Calculated properties

## low-density non-crystalline InGaZnO<sub>4</sub> (mass density 4.75 g/cm³), O atom (bonded to 3 In; 3.01 Å from the defect) at an O vacancy (charge 0; the missing O was bonded to 2 In and 1 Ga; nearest metals In at 1.5 Å, Ga at 1.9 Å, Zn at 3.0 Å, In at 3.1 Å and Ga at 3.4 Å)
HSE06 on r²SCAN geometries results
remark: such values missed their lab check; a learned potential made the glass; includes a lasting rearrangement of the glass
quadrupole coupling C_Q of ¹⁷O: 4.73 MHz